First-principles data

SevenNet-l3i5 (machine-learned potential) predicts that Zr3Sc3Ru2Pd4 (space group I4/mmm, #139) (-1.6% biaxial strain in the (110) plane) has a strain energy per atom of 2.044 meV/atom and a half-trace of the in-plane stress tensor (compression negative) of -1.107 GPa. mBEEF predicts that Rb2ZrClBr5 (space group I4mm, #107) (remark: doubtful) has a hole conductivity effective mass (directional harmonic mean) of 1.392 m₀. HSE06 hybrid DFT gives zinc telluride (space group P6422, #181) (+2.4% biaxial strain in the (11-20) plane, other dimensions held) a lowest optical-branch frequency at the BZ center (negative for an imaginary mode) of 50.30 cm-1. TM predicts that Ta2WTi (space group F-43m, #216) has a density of states within about 0.2 eV of the Fermi energy of 1.410 states/eV per atom and a mean carrier speed at the Fermi energy of 4.737 10⁵ m/s.